{"formula": "Y2MgPdO6", "sg": "P21/c", "case": "holes", "xc": "HSE06 + spin-orbit coupling", "maximum S²σ/τ at 300 K [×10¹⁰ W/(m K² s)]": 12, "maximum S²σ/τ at 600 K [×10¹⁰ W/(m K² s)]": 21, "maximum S²σ/τ at 900 K [×10¹⁰ W/(m K² s)]": 23}
{"formula": "Al2SiO4F2", "sg": "#62", "case": "electrons as charge carriers", "xc": "HSE06 + spin-orbit coupling", "maximum S²σ/τ at 300 K [×10¹⁰ W/(m K² s)]": 2.8, "maximum S²σ/τ at 600 K [×10¹⁰ W/(m K² s)]": 7.8, "maximum S²σ/τ at 900 K [×10¹⁰ W/(m K² s)]": 14}
{"formula": "Ba2Cu3P4", "sg": "#72", "case": "electrons as charge carriers", "xc": "HSE06 + spin-orbit coupling", "maximum S²σ/τ at 300 K [×10¹⁰ W/(m K² s)]": 0.057, "maximum S²σ/τ at 600 K [×10¹⁰ W/(m K² s)]": 0.16, "maximum S²σ/τ at 900 K [×10¹⁰ W/(m K² s)]": 0.14}
{"formula": "SrGaAlTe4", "sg": "#125", "case": "electrons as charge carriers", "xc": "HSE06 + spin-orbit coupling", "maximum S²σ/τ at 300 K [×10¹⁰ W/(m K² s)]": 2.1, "maximum S²σ/τ at 600 K [×10¹⁰ W/(m K² s)]": 9.8, "maximum S²σ/τ at 900 K [×10¹⁰ W/(m K² s)]": 22}
{"formula": "Ca4Mg[B4O6(OH)6](CO3)2", "sg": "C2/m", "case": "electrons", "xc": "HSE06 + spin-orbit coupling", "maximum S²σ/τ at 300 K [×10¹⁰ W/(m K² s)]": 4.8, "maximum S²σ/τ at 600 K [×10¹⁰ W/(m K² s)]": 7.5, "maximum S²σ/τ at 900 K [×10¹⁰ W/(m K² s)]": 7.8}
{"formula": "ordered In0.5Al0.5N", "sg": "#122", "case": "hole carriers", "xc": "r²SCAN + spin-orbit coupling", "maximum S²σ/τ at 300 K [×10¹⁰ W/(m K² s)]": 25, "maximum S²σ/τ at 600 K [×10¹⁰ W/(m K² s)]": 63, "maximum S²σ/τ at 900 K [×10¹⁰ W/(m K² s)]": 85}
{"formula": "Mg2TiGeN4", "sg": "#31", "case": "hole carriers", "xc": "r²SCAN + spin-orbit coupling", "maximum S²σ/τ at 300 K [×10¹⁰ W/(m K² s)]": 12, "maximum S²σ/τ at 600 K [×10¹⁰ W/(m K² s)]": 28, "maximum S²σ/τ at 900 K [×10¹⁰ W/(m K² s)]": 34}
{"formula": "La2GeWO8", "sg": "#82", "case": "electrons as charge carriers", "xc": "r²SCAN + spin-orbit coupling", "maximum S²σ/τ at 300 K [×10¹⁰ W/(m K² s)]": 8.4, "maximum S²σ/τ at 600 K [×10¹⁰ W/(m K² s)]": 12, "maximum S²σ/τ at 900 K [×10¹⁰ W/(m K² s)]": 12}